First-principles data

The initial uptake of bis(ethylcyclopentadienyl)ruthenium after the inhibitor acetylacetone (enol) (100 Pa; a full layer wherever it stays) on pristine Ru(0001) vs. AlN(0001) (top Al layer capped with 75% NH2 and 25% NH3) (precursor at 10 Pa) was studied in transition-state theory on r2SCAN+rVV10 (no better than guessing on published processes) (remark: this method missed its lab check on sticking probabilities; first steps on ideal surfaces, not a film's selectivity; this approach missed its lab check on selectivity; uptake on AlN may be too low; uptake on Ru(0001) is rough), where its log10 of the uptake selectivity for Ru(0001) over AlN (ratio of rates) at 150 °C equals 33.4, its log10 of the uptake selectivity for Ru(0001) over AlN (ratio of rates) at 250 °C equals 26.8 and its log10 of the uptake selectivity for Ru(0001) over AlN (ratio of rates) at 350 °C equals 22.3.